compound, symmetry, case, functional, remark, result
silver (Ag), Fm-3m, "suspended (110)-oriented film, 3.05 nm in thickness,, 21 monolayers", r²SCAN, -, DOS at EF 0.275 states/(eV atom)
Co, P63/mmc, "free-standing 0.61 nm diameter [2-1-10] nanowire, 7 atoms per repeat", GGA-PBEsol, a lower magnetic state may have been missed, DOS at EF 1.59 states/(eV atom)
amorphous ScAl, -, melt-quenched, r2SCAN on PBEsol geometries, not fully relaxed; a learned potential made the glass, density of states at the Fermi energy N(EF) 0.78 states/(eV atom); energy above the Pm-3m crystal 0.171 eV/atom
gold (Au), Fm-3m, "suspended (111)-oriented film, 2.38 nm in thickness,, 10 monolayers", PBEsol + non-self-consistent spin-orbit coupling on rescaled r2SCAN geometries, -, DOS at EF 0.308 states/(eV atom)
Al2Y, Fd-3m, "randomly located yttrium vacancy defects (V_Y), 5.9 defects per 100 lattice sites, i.e. 18% of the Y sublattice", r2SCAN on PBEsol geometries, -, DOS at EF 0.46 states/(eV atom)
Mo3Al, Pm-3n, "freestanding [100]-oriented nanowire, 0.79 nm in diameter,, Al4Mo12 per period, 16 atoms in total", PBEsol on rescaled r2SCAN geometries, -, DOS at EF 1.07 states/(eV atom)
MoSi2, I4/mmm, "free-standing 0.95 nm diameter [110] nanowire, 24 atoms per repeat, as Mo8Si16", RPBE on rescaled r2SCAN geometries, partly reconstructed from the ideal cut; functionals differ widely on its moments, DOS at EF 0.765 states/(eV atom)
rhodium (Rh), Fm-3m, "freestanding [110]-oriented nanowire, 0.96 nm in diameter,, 14 atoms per unit cell", PBEsol on rescaled r2SCAN geometries, functionals differ widely on its moments, DOS at EF 1.83 states/(eV atom)
W, Im-3m, "randomly placed Si atoms on W sites, 6.0 per 100 lattice sites", GGA-PBEsol, -, DOS at EF 0.41 states/(eV atom)
nickel monoaluminide (NiAl), Pm-3m, "randomly located nickel vacancy defects (V_Ni), 6.1 defects per 100 lattice sites, i.e. 12% of the Ni sublattice", LDA on PBEsol geometries, -, DOS at EF 0.38 states/(eV atom)
titanium trialuminide (Al3Ti), I4/mmm, "suspended (001)-oriented film, 1.93 nm in thickness,, D022 structure, 9 atomic layers, both faces Al-terminated", RPBE on rescaled r2SCAN geometries, -, DOS at EF 0.433 states/(eV atom)
copper dialuminide (CuAl2), I4/mcm, "randomly located nitrogen interstitial defects (N_i), 11.9 defects per 100 lattice sites", r2SCAN on PBEsol geometries, "a cell changed shape, which a film might not allow", DOS at EF 0.26 states/(eV atom)
HfSi, Pnma, "randomly placed Si vacancies, 6.2 per 100 lattice sites, or 12% of the Si sites", GGA-PBEsol, -, DOS at EF 0.52 states/(eV atom)
titanium nitride (TiN), Fm-3m, "randomly distributed substitutional O on N sites, 12.0 defects per 100 lattice sites, i.e. 24% of the N sublattice", r2SCAN on PBEsol geometries, -, DOS at EF 0.43 states/(eV atom)
CuAl, C2/m, "randomly distributed substitutional Al on Cu sites, 12.0 defects per 100 lattice sites, i.e. 24% of the Cu sublattice", LDA on PBEsol geometries, -, DOS at EF 0.30 states/(eV atom)
niobium (Nb), Im-3m, "freestanding [110]-oriented nanowire, 1.34 nm in diameter,, 36 atoms per unit cell", RPBE on rescaled r2SCAN geometries, functionals differ widely on its moments, DOS at EF 1.51 states/(eV atom)
cobalt disilicide (CoSi2), Fm-3m, "freestanding [100]-oriented nanowire, 0.85 nm in diameter,, Co8Si16 per period, 24 atoms in total", RPBE on rescaled r2SCAN geometries, functionals differ widely on its moments, DOS at EF 0.469 states/(eV atom)
IrAl, Pm-3m, "freestanding [110]-oriented nanowire, 1.21 nm in diameter,, Al18Ir18 per period, 36 atoms in total", PBEsol + non-self-consistent spin-orbit coupling on rescaled r2SCAN geometries, functionals differ widely on its moments, DOS at EF 0.761 states/(eV atom)
nickel disilicide (NiSi2), Fm-3m, "freestanding [100]-oriented nanowire, 1.21 nm in diameter,, Ni16Si32 per period, 48 atoms in total", r²SCAN, -, DOS at EF 0.272 states/(eV atom)
Ta, Im-3m, "free-standing 1.06 nm diameter [100] nanowire, 16 atoms per repeat", RPBE on rescaled r2SCAN geometries, "run without spin, though it may be magnetic", DOS at EF 1.45 states/(eV atom)
PtSi, Pnma, "free-standing 0.62 nm diameter [001] nanowire, 12 atoms per repeat, as Pt6Si6", PBEsol + non-self-consistent spin-orbit coupling on rescaled r2SCAN geometries, partly reconstructed from the ideal cut, smeared DOS at EF (Fermi level inside the gap) 0.125 states/(eV atom)
TiAl, P4/mmm, "randomly placed Ti atoms on Al sites, 5.9 per 100 lattice sites, or 12% of the Al sites", r2SCAN on PBEsol geometries, -, DOS at EF 0.87 states/(eV atom)
IrSi, Pnma, "free-standing 0.74 nm diameter [010] nanowire, 10 atoms per repeat, as Ir5Si5", r²SCAN, "magnetic here, unlike the bulk, perhaps spuriously; functionals differ widely on its moments; its moments gain little, and may vanish with more k-points", DOS at EF 0.423 states/(eV atom)
Os, P63/mmc, "free-standing 0.44 nm diameter [2-1-10] nanowire, 3 atoms per repeat", RPBE on rescaled r2SCAN geometries, -, DOS at EF 0.788 states/(eV atom)